Computed values

According to rev-vdW-DF2, tetragonal ZnCl$_{2}$ (P4$_{2}$/nmc) (remark: not checked against measurements; has imaginary modes) has a harmonic formation free energy at 200 °C relative to solid Zn and gaseous Cl$_{2}$ at 1 bar of -1.012 eV/atom, a harmonic formation free energy at 300 °C relative to solid Zn and gaseous Cl$_{2}$ at 1 bar of -0.961 eV/atom and a harmonic formation free energy at 400 °C relative to solid Zn and gaseous Cl$_{2}$ at 1 bar of -0.910 eV/atom. According to r²SCAN-D4/SMD//B3LYP-D4, the Ge-Sn oxidation reaction of GeH$_{2}$(OH)-SnH$_{3}$ (a molecular model of GeSn) with aqueous peroxyacetic acid (one-step oxidation, [etchant] = 1 M, 3 extra explicit H2O) (remark: this method missed its lab check) has a Gibbs free energy of the reactant complex relative to the separated reactants at 25 °C of 15.3 kJ mol⁻¹, a ΔG‡ relative to separated reactants (Ge-O and Sn-O forming, Ge-Sn and O-O breaking, 25 °C) of 64.3 kJ mol⁻¹ and a Gibbs free energy change from the separated reactants to the product complex at 25 °C of -360.4 kJ mol⁻¹. At the DFT-LDA level, vacancy-compensated Al-doped Pca2₁ ZrO$_{2}$, Al on 6.25% of cation sites and vacancies on 1.56% of O sites ((111) epitaxial film, 0% biaxial strain, alloy modeled by one Zr$_{30}$Al$_{2}$O$_{63}$ SQS) (remark: not checked against measurements) shows a calculated bandgap energy (counting any defect levels) of 3.60 eV. At the r2SCAN meta-GGA level, Mo Σ5 (001) twist GB (bcc) with Cu (replacing the most tightly squeezed molybdenum atom, one solute atom for every 0.99 nm²) (remark: this method missed its lab check) shows a ΔE$_{seg}$ (bulk Mo substitutional reference, negative = exothermic segregation) of -0.67 eV. According to HSE06-D3(BJ)//r²SCAN+rVV10, the etch step H(g) → H (on its neighbour Si), with none of the surface's bonds parted (the first reaction of H• near the Si-Si back bond of (*Si)3SiCl) on Si(111) capped by a monolayer of Cl, one on each topmost Si (1.15 nm² supercell) (remark: not checked against measurements) has a reactant adsorption energy before reaction (negative means binding) of -0.01 eV and a reaction energy ΔE$_{r}$ from the isolated reactants to the product of -0.27 eV. At the r²SCAN+rVV10 level, wz-AlN:Sr,Ti with 4.17% Sr and 4.17% Ti as percentages of all cation sites (zero stress, one Al$_{44}$Sr$_{2}$Ti$_{2}$N$_{48}$ special quasirandom structure (SQS), single-domain) (remark: not checked against measurements) shows a C11 of 362 GPa, a C12 of 140 GPa, a C13 of 113 GPa, a C33 of 334 GPa and a C44 of 108 GPa. According to PBEsol ΔSCF on r²SCAN+rVV10 geometries, a C atom (in a molecule with no bond to the surface; bonded to 3 H and C; one of 2 alike) of intact adsorbed Hf(MeCp)2Me(OMe) on hydroxylated α-cristobalite SiO$_{2}$(101) (single silanols, 4.9 OH/nm²) (adsorbed at a surface density of 0.61 × 10¹⁴ per cm²) (remark: not checked against measurements) has a core-level C 1s binding-energy shift (relative to C bonded to 3 H and C in gaseous Hf(MeCp)2Me(OMe)) of -0.29 eV. According to transition-state theory on r²SCAN+rVV10, the reaction Ru(EtCp)2 → C14H17Ru* + H* (by C-H scission; Ru(EtCp)2 = bis(ethylcyclopentadienyl)ruthenium) on H/Ru(0001) (θ = 1 ML, fcc hollows) (supercell area 1.01 nm², p$_{gas}$ = 10 Pa) (remark: this method missed its lab check on sticking probabilities; another reaction may be faster) has an Arrhenius activation energy referenced to the adsorbed state at 250 °C of 1.57 eV, a log10 A (s⁻¹), reaction from the adsorbed state, 250 °C of 12.1, a lg(k/s⁻¹) for the reaction starting from the adsorbed state, 250 °C of -3.0, a base-10 logarithm of the reverse rate coefficient in s⁻¹ at 250 °C of 12.6 and a log10 of the probability of reaction per gas-surface collision at 250 °C of -11.7. According to PBEsol on HSE06 geometries, Cr on Si's site in beta-Si3N4 (P63/m) (charge -1, spin 3/2, about Cs symmetry, nucleus: Si with 4 N at 1.68 to 1.76 Å, 3.0 Å from the atom with the most spin, mean of 2 alike) has a Voronoi spin population of the atom of 0.012 electrons. At the rev-vdW-DF2 level, the SiBrCl/TiSi(210) adsorption system (Si-terminated surface, crystal axes chosen so that b < c < a) shows a net adsorbate charge (Bader partitioning of the electron density) of -0.64 e, a work function change upon adsorption at one adsorbate per 0.97 nm² of 0.09 eV and a highest harmonic wavenumber of the adsorbate of 370 cm^-1. According to r2SCAN meta-GGA, an O atom (neighbours Ga at 1.85 Å (which has 5 O), Ga at 1.90 Å (5 O), Ga at 1.91 Å (5 O)) in amorphous InGaZnO$_{4}$ with a low mass density of 4.75 g cm⁻³ (quenched sample no. 5, free of defects) (remark: not checked against measurements; a learned potential made the glass) has an O 1s BE shift (initial state only) vs. mean O BE of the defect-free film of -0.30 eV. At the HSE06 ΔSCF on r²SCAN geometries level, an In atom (with a share of the trapped electrons; neighbours O at 2.09, 2.19, 2.26 and 2.32 Å; nearest metal Ga at 2.65 Å; 1.73 Å from the defect) at an O vacancy (charge 0; the missing O was bonded to 1 In and 2 Ga; nearest metals Ga at 1.5 Å, In at 1.7 Å, Ga at 2.9 Å, In at 3.0 Å and Zn at 3.2 Å) in amorphous mixed oxide of indium, gallium and zinc in the atomic proportions 4:2:3 (remark: not checked against measurements; a learned potential made the glass) shows an In 3d core-level binding energy shift relative to the In average in the defect-free film of -0.43 eV.